DFT results

4H-SiC (space group P63mc), P on Si's site next to interstitial C, 4H polytype, charge 0, spin 1/2, on the hexagonal site of Si, about Cs symmetry, nucleus: C with 1 P at 1.80 Å and 3 Si at 1.88 to 1.93 Å, 2.84 Å from the atom with the most spin, mean of 2 alike by r2SCAN on HSE06 geometries → net spin on the atom (in its Voronoi cell) 0.031 electrons
silicon-I, gold-aluminum pair (AuSi–AlSi), charge -1, spin 1/2, about Cs symmetry, nucleus: Si with 3 Si at 2.32 to 2.36 Å and 1 Au at 2.36 Å, 4.11 Å from the atom with the most spin by HSE06 → net spin on the atom (in its Voronoi cell) 0.004 electrons, net s spin on the atom (in its PAW sphere) -0.003 electrons, net p spin on the atom (in its PAW sphere) -0.006 electrons, net d spin on the atom (in its PAW sphere) 0.005 electrons
OH-terminated amorphous SiO₂ (4.1 OH nm⁻²), reaction [C5H13O2Si]* + Ru(dmbd)(CO)3 → [C5H13O2Si]Ru(dmbd)(CO)2* + CO (Ru(dmbd)(CO)3 = tricarbonyl(2,3-dimethylbutadiene)ruthenium) at a full inhibitor layer of trimethoxy(propyl)silane (bound by Si(nPr)(OMe)3 + H* → SiC5H13O2* + CH4O; 2.8 per nm²), less one molecule per cell,, lateral cell area: 1.45 nm² by rev-vdW-DF2//r2SCAN+rVV10 (remark: not checked against measurements; an unconfirmed saddle; one patch of a glass that a learned potential made; the slab has a lower form) → transition-state energy (relative to the separated reactants) 1.17 eV, activation barrier (from the adsorbed state) 2.03 eV
bare (10-10) face of GaN, Mo atom (in ClMoO2; bonded to 2 O and Cl, and to 2 N and Ga of the surface) of the adsorbed product of the step MoO2Cl2 → MoO2Cl* + Cl*, surface coverage 1.01 nm⁻² by PBEsol ΔSCF on r2SCAN+rVV10 geometries (remark: its lab check passed, but had no case like this; its calibration, in a metal, may not carry over; the product may have lower forms; less sure, as electrons probably drifted into a level that the hole pulls down; functionals disagree widely; less sure for a transition metal in a compound) → core-level Mo 3d5/2 binding energy (from the vacuum level of the adsorbate-free surface, calibrated to one measured line) 236.23 eV
SiHBr₂(ads) → SiBr₂(ads) + H(ads) on Si-terminated tetragonal WSi₂(112) by rev-vdW-DF2 → Si-H distance in the transition state (breaking bond) 1.64 Å, magnitude of the transition state's imaginary frequency (rigid slab) 32 cm-1, net Bader charge on the adsorbate in the transition state -0.33 e, zero-point correction to the forward barrier -0.06 eV
4-layer stack of InSe in AbbA BccB CbbC BaaB stacking, stacking order: bottom → top, anions: uppercase by rev-vdW-DF2 with spin-orbit coupling (remark: not checked against measurements) → valence band maximum relative to the vacuum above (at 0.15 of the way from Γ to K) -5.622 eV, share of the valence band maximum on layer 1 from the bottom 16 %, share of the valence band maximum on layer 2 from the bottom 33 %, share of the valence band maximum on layer 3 from the bottom 34 %, share of the valence band maximum on layer 4 from the bottom 17 %, conduction band minimum relative to the vacuum above (at Γ) -5.029 eV
Rh(CH₂CHCHCH₂)(ads) → Rh(CH₂CHCCH₂)(ads) + H(ads) on the Rh(111) surface by r2SCAN+rVV10//rev-vdW-DF2 (remark: this method puts whole depositions too far uphill; the slab's lower magnetic state isn't used) → reaction energy (each species adsorbed separately) -0.20 eV
vacuum-separated HfO₂ (112) slab containing 8 cation planes and constructed from the tetragonal structure (space group P42/nmc), Miller indices referred to a 3.6 × 3.6 × 5.2 Å cell, under -1.5% biaxial strain, clean surfaces by r2SCAN+rVV10 (remark: not checked against measurements; it may have no barrier to the lower form; only metastable; the k-mesh can miss a band edge) → electron affinity (from the bulk band edge, mean of both faces) 2.14 eV
O adsorbed on Al-terminated Al₃Ta(110), O coverage 10.0 atoms/nm² (7 per cell), most weakly bound adatom at its most stable site, the rest staying adsorbed by rev-vdW-DF2 (remark: metastable, as a structure with one of the layer's atoms under the surface lies lower) → largest displacement of a host atom (in the cell, from all its O atoms together) 0.69 Å, strain energy of the host lattice (in the cell, from all its O atoms together) 2.39 eV
interstitial fluorine in amorphous indium gallium oxide (In:Ga = 1:2), fluoride when the charge is -1, F bridging Ga, In and In at 1.99, 2.17 and 2.26 Å respectively, Fermi level at the CB minimum, chemical potential set by ½F₂ by HSE06 (remark: a learned potential made the glass; not checked against measurements; one site in one model) → formation energy (charge -1) -2.97 eV
β-phase Si₃N₄ (0001) surface with areal densities of 6.0 NH₂/nm² and 6.0 NH/nm², band of the antisymmetric N-H stretch of weakly hydrogen-bonded NH2 bonded to Si (3 modes per cell) at the reacting site before the step N-H* + Si(nPr)Cl3 → N-Si(nPr)Cl2* + HCl, lateral cell size 1.5 nm² by r2SCAN+rVV10 → mean length of the stretching bonds 1.011 Å, Cartesian force constant between the bond's two atoms (along the bond) 41.8 eV/Å², hydrogen-bond length from H to N 2.24 Å
pristine wurtzite ZnO(10-10), C atom (in C9H24HfN3; bonded to 3 H and N; one of 3 alike) of the adsorbed product of the step Hf(NEtMe)4 → Hf(NEtMe)3* + NEtMe*, surface coverage 0.75 nm⁻² by HSE06 ΔSCF on r2SCAN+rVV10 geometries (remark: its lab check passed, but had no case like this; the product may have lower forms) → core-level C 1s binding energy (from the vacuum level of the adsorbate-free surface, calibrated to one measured line) 290.82 eV
the gas-phase dissociation Fe(CO)2(NO)2 → Fe(CO)(NO)2 + CO by r2SCAN-D4//ωB97X-D3(BJ) (remark: not checked against measurements) → bond dissociation energy at 0 K 1.75 eV
Ru cluster of 4 atoms on θ-TaN(0001) with the next N layer fully replaced by NH, lowest-energy isomer identified, without surface reaction by RPBE (remark: the same calculation in r2SCAN+rVV10 missed its lab check; rests on an intact structure that is metastable against reacting with the surface; an idealized termination) → binding energy per atom against isolated adatoms (positive if bound) 1.23 eV, energy to detach one atom as an isolated adatom 2.09 eV, energy per atom relative to the bulk metal 2.94 eV, binding energy per atom against free atoms (positive if bound) 3.04 eV, energy to split into adsorbed clusters of 2 and 2 atoms 2.59 eV
fluorinated rutile GeO2(110), with 5.6 terminal F and 5.6 bridging F per nm², band of the skeletal bend at Ge bonded to two F and four O (mixed with the symmetric Ge-F stretch of F bonded to two Ge; 3 modes per cell), lateral cell size 1.1 nm² by r2SCAN+rVV10 (remark: such values missed their lab check in r2SCAN+rVV10) → harmonic wavenumber of the band's lowest mode 519 cm-1, harmonic wavenumber of the band's highest mode 541 cm-1
a-Ga₂O₃:O_i, site that at defect charge 0 hosts a peroxo group, with two O–Ga bonds of 1.93 and 2.05 Å from one O and two of 1.85 and 2.02 Å from the other by r²SCAN (remark: a learned potential made the glass; not checked against measurements, and a related check on crystals missed; the RPA puts such levels lower in energy; one site in one model) → transition level below conduction band (0/-2) 1.58 eV
pristine (-111) facet of m-ZrO₂, reacted SiH2Cl2 (split into ClH2Si (on O and Zr) and Cl (on Zr)), surface coverage 0.75 nm⁻² by r2SCAN on r2SCAN+rVV10 geometries (remark: other products may be lower) → shift of the vacuum level by the adsorbate (relative to the adsorbate-free surface) 0.10 eV
InGaZnO₄ quenched into the amorphous state at 3 K ps⁻¹, Zn atom (bonded to 4 O at 1.97 to 2.06 Å), defect-free, melt-quenched sample 4 by HSE06 on r2SCAN geometries (remark: such values missed their lab check; a learned potential made the glass) → quadrupole coupling C_Q of ⁶⁷Zn 25.1 MHz
reactant complex of the gas-phase reaction HfCpCl3 + HOSiH2OSiH2OH → Hf(OSiH2OSiH2OH)CpCl2 + HCl, singlet; second reactant: a molecular model of a pair of neighbouring silanols; surface modeled: silica by ωB97X-D3(BJ) → H-Cl distance (bond that the reaction forms) 2.34 Å, H-Cl Mayer bond order (bond that the reaction forms) 0.06
Al/Ir-terminated IrAl(110) surface with adsorbed Al(CH₃CH(CH₂)CH₃)F by RPBE//rev-vdW-DF2 (remark: the same calculation in rev-vdW-DF2 missed its lab check) → formation energy (against Al(s), CH4(g), HF(g) and H2(g)) 0.47 eV
gaseous BiBr3, name: bismuth tribromide by r2SCAN-D4//ωB97X-D3(BJ) (remark: not checked against measurements) → vertical ionization energy 9.74 eV, adiabatic ionization energy 9.57 eV, vertical electron affinity 1.64 eV, adiabatic electron affinity 2.49 eV, anion vertical detachment energy 3.64 eV
V_Zr in free-standing monolayer 1T-ZrS₂ by HSE06 (remark: such sites, shapes and spins missed their lab check) → net spin moment (charge +2) 0.0 μB, net spin moment (charge +1) 1 μB, net spin moment (charge 0) 0.0 μB, net spin moment (charge -1) 1 μB, net spin moment (charge -2) 0.0 μB
reaction MeCpH* → (MeCp)* + H* on Ir(211), MeCpH: 1-methylcyclopentadiene by optB88-vdW//rev-vdW-DF2 (remark: not checked against measurements) → reaction energy (each species adsorbed separately) -0.22 eV
Mo (molybdenum) (space group Im-3m), foreign Mn atom on the (110) crystal face, stepped (5 4 -1) surface without reconstruction, 11.5 Å terraces, steps parallel to [1-11], one step-edge Mo replaced by Mn every 8.1 Å along the step by PBEsol → magnetic moment of Mn 2.8 μB
an O vacancy near the interface of amorphous Al2O3 on bixbyite In2O3(001), 0.0 Å into the bixbyite In2O3 from interface 1, at a site bonded to 1 Al + 2 In by r²SCAN (remark: one site in one model; not converged with the cell's size; the same calculation in HSE06 missed its lab check) → transition level above valence band of bixbyite In2O3 (+2/0) 1.48 eV
ZrO₂ (polar orthorhombic, Pca2_1) co-doped with Gd on 12.5% and Ti on 6.25% of cation sites, with charge-compensating vacancies on 3.12% of the O sublattice, 0 GPa, Zr₂₆Gd₄Ti₂O₆₂ quasirandom supercell, single configuration, single domain, 1-axis on the long axis, 3-axis on the polarization vector as defined from cubic fluorite by r²SCAN (remark: not checked against measurements; the polar phase is strongly distorted) → piezoelectric constant e33 -0.57 C/m², piezoelectric constant e31 -0.71 C/m², piezoelectric constant e32 -0.59 C/m², piezoelectric constant e15 0.02 C/m², piezoelectric constant e24 0.78 C/m²
AlI on Al-terminated Al₃Ti(110) by optB88-vdW//rev-vdW-DF2 (remark: the same calculation in rev-vdW-DF2 missed its lab check) → adsorption energy (negative if bound) -2.11 eV, formation energy (against Al(s), HI(g) and H2(g)) -1.79 eV
bcc tungsten, vacancy-silicon pair (VW–SiW), in the lowest-lying minimum on its diffusion path by PBEsol (remark: this method missed its lab check) → lowest principal value of the elastic dipole (positive if it expands the crystal) -17.9 eV, middle principal value of the elastic dipole (positive if it expands the crystal) -16.1 eV, highest principal value of the elastic dipole (positive if it expands the crystal) -16.1 eV
gas-phase dissociative ionization e⁻ + SiMe3(CF3) → SiMe3⁺ + CF3 + 2 e⁻ by B2GP-PLYP-D3(BJ)//ωB97X-D3(BJ) (remark: not checked against measurements) → thermochemical threshold energy at 0 K 10.10 eV
carbon substituting for oxygen near the interface of amorphous SiO₂ on amorphous InGaZnO₄, model 2, within non-crystalline InGaZnO₄, 4.0 Å from interface no. 1 by HISS (remark: one site in one model; a metastable level in HSE06; the glass itself may hold the carrier; the same calculation in HSE06 missed its lab check) → transition level above valence band of amorphous InGaZnO4 (-1/-2) 3.14 eV
gaseous SiH2I2 by PBE0-D3(BJ) → dipole moment 0.81 D, HOMO energy -7.76 eV, calculated HOMO-LUMO gap 6.26 eV, zero-point energy 49.0 kJ/mol, standard entropy at 298 K 326 J/(mol K), harmonic wavenumber of the strongest infrared band 789 cm-1
gas-phase ion-pair formation e⁻ + Ti(SiH3)(OMe)3 → Ti(OMe)3⁺ + SiH3⁻ + e⁻ by B2GP-PLYP-D3(BJ)//ωB97X-D3(BJ) (remark: not checked against measurements) → thermochemical threshold energy at 0 K 7.37 eV